Simulation summary

## B1 HfC
PBEsol results
K$_{0}$: 255 GPa
experiment: bulk modulus = 242 GPa (B1 NaCl, 298 K)

## CdRh2O4 in Fd-3m
TPSS results
remark: doubtful: it includes the strain energy of another functional's geometry
formation enthalpy: -0.87 eV per atom

## bcc Ta
MS2 results
density of states within about 0.2 eV of the Fermi energy: 1.293 states/eV per atom
average electron speed at the Fermi level: 6.172 10⁵ m/s

## cubic Mn$_{4}$CuZnO$_{8}$ in F$\bar{4}$3m
PBEsol results
mass density: 5.868 g/cm³
mean nearest-neighbor separation: 1.931 Å
lattice parameter a: 8.141 Å
avg. NN distance at the Zn site (4 neighbors): 1.940 Å